Calculations on Cs2HfBr5I in I4mm with r2SCAN+rVV10 yield a density of 4.923 g cm⁻³, an average nearest-neighbor distance ⟨dNN⟩ of 2.911 Å, a unit-cell parameter a of 7.747 Å, a cell parameter along the c axis of 10.91 Å and an avg. NN distance at the Cs site (14 neighbors) of 3.992 Å. Calculations on H2Zn2O3 in P-3m1 with rev-vdW-DF2 yield a density of 4.846 g cm⁻³, an average nearest-neighbor distance ⟨dNN⟩ of 1.469 Å, a unit-cell parameter a of 3.136 Å, a cell parameter along the c axis of 7.271 Å and an avg. NN distance at the Zn site (6 neighbors) of 2.141 Å. Calculations on MgSnBi2 in P4/mmm with r²SCAN yield a density of 8.239 g cm⁻³, an average nearest-neighbor distance ⟨dNN⟩ of 3.234 Å, a unit-cell parameter a of 4.098 Å, a cell parameter along the c axis of 6.734 Å and an avg. NN distance at the Mg site (10 neighbors) of 3.309 Å. With HSE, we obtain for Mg6TiS8 in Fm-3m a density of 2.715 g cm⁻³, an average nearest-neighbor distance ⟨dNN⟩ of 2.519 Å, a unit-cell parameter a of 10.33 Å and a mean first-shell distance at the S site of 2.565 Å. With r²SCAN, we obtain for Mo3Rh4Co in Cmm2 a density of 11.23 g cm⁻³, an average nearest-neighbor distance ⟨dNN⟩ of 2.626 Å, a unit-cell parameter a of 5.388 Å, a lattice parameter b of 7.563 Å, a cell parameter along the c axis of 5.503 Å and an avg. NN distance at the Rh site (12 neighbors) of 2.714 Å. Calculations on VRuFe2 in P4/mmm with GGA-PBEsol yield a density of 9.377 g cm⁻³, an average nearest-neighbor distance ⟨dNN⟩ of 2.528 Å, a unit-cell parameter a of 3.575 Å, a cell parameter along the c axis of 3.654 Å and an avg. NN distance at the Fe site (12 neighbors) of 2.547 Å. With HSE, we obtain for BaSrCa2S8 in P422 a density of 3.339 g cm⁻³, an average nearest-neighbor distance ⟨dNN⟩ of 2.416 Å, a unit-cell parameter a of 6.055 Å, a cell parameter along the c axis of 7.618 Å and a mean first-shell distance at the S site of 2.088 Å. Calculations on KBaHgSb in P-43m with r²SCAN yield a density of 5.675 g cm⁻³, an average nearest-neighbor distance ⟨dNN⟩ of 3.570 Å and a unit-cell parameter a of 8.358 Å. Calculations on MnSnS4 in P2/m (opposite spins on successive (010) layers) with r2SCAN+rVV10 yield a density of 4.038 g cm⁻³ and an average nearest-neighbor distance ⟨dNN⟩ of 2.412 Å. With r²SCAN, we obtain for Ag2PdSe2 in Immm a density of 8.071 g cm⁻³, an average nearest-neighbor distance ⟨dNN⟩ of 2.680 Å, a unit-cell parameter a of 3.567 Å, a lattice parameter b of 7.160 Å, a cell parameter along the c axis of 7.735 Å and an avg. NN distance at the Ag site (17 neighbors) of 3.407 Å. Calculations on NbMoWReSe8 in Pmm2 with r2SCAN+D3(BJ) yield a density of 8.028 g cm⁻³, an average nearest-neighbor distance ⟨dNN⟩ of 2.524 Å, a unit-cell parameter a of 3.362 Å, a lattice parameter b of 12.66 Å, a cell parameter along the c axis of 5.784 Å and an avg. NN distance at the Nb site (6 neighbors) of 2.569 Å. With GGA-PBEsol, we obtain for TaFe2B4 in Immm a density of 9.512 g cm⁻³, an average nearest-neighbor distance ⟨dNN⟩ of 1.932 Å, a unit-cell parameter a of 2.986 Å, a lattice parameter b of 3.142 Å, a cell parameter along the c axis of 12.50 Å and an avg. NN distance at the Fe site (7 neighbors) of 2.150 Å. Calculations on AuNiS2 in P2/c with r²SCAN yield a density of 7.835 g cm⁻³, an average nearest-neighbor distance ⟨dNN⟩ of 2.286 Å, a unit-cell parameter a of 6.817 Å, a lattice parameter b of 3.405 Å, a cell parameter along the c axis of 5.880 Å and an interaxial angle β in the conventional cell of 96.80 degrees. With r²SCAN, we obtain for Na2MgCdF6 in R3 a density of 3.789 g cm⁻³, an average nearest-neighbor distance ⟨dNN⟩ of 2.060 Å, a unit-cell parameter a of 5.510 Å, a cell parameter along the c axis of 29.68 Å and an avg. NN distance at the Cd site (6 neighbors) of 2.240 Å. With GGA-PBEsol, we obtain for KFeS3 in R-3m a density of 3.049 g cm⁻³, an average nearest-neighbor distance ⟨dNN⟩ of 2.394 Å, a unit-cell parameter a of 6.025 Å, a cell parameter along the c axis of 19.87 Å and an avg. NN distance at the S site (2 neighbors) of 2.204 Å. With GGA-PBEsol, we obtain for TiCo2 in I41/amd a density of 8.011 g cm⁻³, an average nearest-neighbor distance ⟨dNN⟩ of 2.454 Å, a unit-cell parameter a of 3.517 Å, a cell parameter along the c axis of 22.22 Å and an avg. NN distance at the Ti site (12 neighbors) of 2.561 Å. With HSE, we obtain for Sr3Zr2O7 in I4/mmm a density of 5.175 g cm⁻³, an average nearest-neighbor distance ⟨dNN⟩ of 2.196 Å, a unit-cell parameter a of 4.133 Å, a cell parameter along the c axis of 20.94 Å and an avg. NN distance at the Zr site (6 neighbors) of 2.072 Å. With GGA-PBEsol, we obtain for CaMgAg3AuIn2 in R3m (R3m order with 50% unlike pairs) a density of 8.588 g cm⁻³, an average nearest-neighbor distance ⟨dNN⟩ of 2.833 Å, a unit-cell parameter a of 4.767 Å and a cell parameter along the c axis of 48.03 Å. With r²SCAN, we obtain for Mn2MoN in P-6m2 a density of 8.207 g cm⁻³, an average nearest-neighbor distance ⟨dNN⟩ of 2.158 Å, a unit-cell parameter a of 2.695 Å, a cell parameter along the c axis of 7.073 Å and an avg. NN distance at the Mo site (12 neighbors) of 2.741 Å. Calculations on Nb3Cr2Mo3 in Immm with r²SCAN yield a density of 9.003 g cm⁻³, an average nearest-neighbor distance ⟨dNN⟩ of 2.612 Å, a unit-cell parameter a of 3.150 Å, a lattice parameter b of 4.455 Å, a cell parameter along the c axis of 17.63 Å and an avg. NN distance at the Cr site (14 neighbors) of 2.837 Å. Calculations on Ca5PdCd4 in P4/mmm with r²SCAN yield a density of 4.760 g cm⁻³, an average nearest-neighbor distance ⟨dNN⟩ of 3.231 Å, a unit-cell parameter a of 3.724 Å, a cell parameter along the c axis of 19.03 Å and a mean first-shell distance at the Cd site of 3.410 Å. With r²SCAN, we obtain for HfTi2SiO8 in Pmmn a density of 5.815 g cm⁻³, an average nearest-neighbor distance ⟨dNN⟩ of 1.870 Å, a unit-cell parameter a of 6.409 Å, a lattice parameter b of 6.463 Å, a cell parameter along the c axis of 5.933 Å and an avg. NN distance at the Ti site (6 neighbors) of 1.972 Å. With r2SCAN+D3(BJ), we obtain for WTiS2Se2 in P3m1 a density of 6.343 g cm⁻³, an average nearest-neighbor distance ⟨dNN⟩ of 2.457 Å, a unit-cell parameter a of 3.310 Å, a cell parameter along the c axis of 12.52 Å and an avg. NN distance at the Ti site (6 neighbors) of 2.474 Å. Calculations on RbCuInF6 in P-31c with r²SCAN yield a density of 3.972 g cm⁻³, an average nearest-neighbor distance ⟨dNN⟩ of 2.124 Å, a unit-cell parameter a of 5.504 Å and a cell parameter along the c axis of 12.04 Å. With r²SCAN, we obtain for Hf3ZrP4O2 in Amm2 a density of 5.040 g cm⁻³, an average nearest-neighbor distance ⟨dNN⟩ of 2.172 Å, a unit-cell parameter a of 6.990 Å, a lattice parameter b of 6.976 Å, a cell parameter along the c axis of 10.57 Å and an avg. NN distance at the P site (4 neighbors) of 2.576 Å. With r²SCAN, we obtain for Ta2Au3 in I4/mmm a density of 18.18 g cm⁻³, an average nearest-neighbor distance ⟨dNN⟩ of 2.873 Å, a unit-cell parameter a of 2.910 Å, a cell parameter along the c axis of 20.55 Å and an avg. NN distance at the Ta site (12 neighbors) of 2.894 Å. With GGA-PBEsol, we obtain for Fe5RuPd4 in Cmmm a density of 10.35 g cm⁻³, an average nearest-neighbor distance ⟨dNN⟩ of 2.605 Å, a unit-cell parameter a of 3.758 Å, a lattice parameter b of 18.77 Å, a cell parameter along the c axis of 3.669 Å and an avg. NN distance at the Ru site (12 neighbors) of 2.615 Å. With r²SCAN, we obtain for Nb5Ag3 in Cmm2 a density of 9.256 g cm⁻³, an average nearest-neighbor distance ⟨dNN⟩ of 2.771 Å, a unit-cell parameter a of 3.346 Å, a lattice parameter b of 4.417 Å, a cell parameter along the c axis of 19.13 Å and a mean first-shell distance at the Nb site of 2.983 Å. With r²SCAN, we obtain for Ti2Ir in I4/mcm a density of 9.387 g cm⁻³, an average nearest-neighbor distance ⟨dNN⟩ of 2.632 Å, a unit-cell parameter a of 6.068 Å, a cell parameter along the c axis of 5.534 Å and an avg. NN distance at the Ti site (15 neighbors) of 3.084 Å. Calculations on ZnInBiTe in R3m with r²SCAN yield a density of 6.363 g cm⁻³, an average nearest-neighbor distance ⟨dNN⟩ of 2.756 Å, a unit-cell parameter a of 4.575 Å, a cell parameter along the c axis of 22.32 Å and an avg. NN distance at the Bi site (4 neighbors) of 2.811 Å. With GGA-PBEsol, we obtain for Ni5S in C2/m a density of 8.560 g cm⁻³, an average nearest-neighbor distance ⟨dNN⟩ of 2.213 Å, a unit-cell parameter a of 8.094 Å, a lattice parameter b of 3.799 Å, a cell parameter along the c axis of 4.793 Å and an interaxial angle β in the conventional cell of 121.0 degrees. Calculations on Ca4CoSe5 in R-3m with r²SCAN yield a density of 4.197 g cm⁻³, an average nearest-neighbor distance ⟨dNN⟩ of 2.876 Å, a unit-cell parameter a of 4.111 Å, a cell parameter along the c axis of 49.81 Å and an avg. NN distance at the Co site (6 neighbors) of 2.716 Å.